According to HSE06 hybrid DFT, Na3Sr3AlP4 (space group P63mc) has a calculated electronic band gap of 1.8 eV.
According to r2SCAN meta-GGA, BiRhO3 (space group R3c) has an n-type DOS effective mass of 1.9 m₀, an electron effective density of states (Nc) at 300 K of 6.7e+19 cm^-3, an energy separation to the next conduction band of 0.00 eV, a hole effective mass mp* of 1.6 m₀, a m*_DOS,h of 5.2 m₀ and a Nv at 300 K of 3e+20 cm^-3.
At the r2SCAN meta-GGA level, Sc2HfAgN (space group P4/mmm) shows a bulk modulus of 133 GPa.
At the r2SCAN meta-GGA level, Hf2PdPt9 (space group P4/mmm) shows a free-carrier plasma energy without interband screening of 4.12 eV, a minimum unscreened plasma energy over polarizations of 2.99 eV, a solar absorptance at zero transmittance of 39 %, a visible transmittance T_vis at a film thickness of 10 nm of 14 %, a spectral width of the indefinite-permittivity range of 0.00 eV and a ⟨ε2^inter⟩ (800–2500 nm) of 36.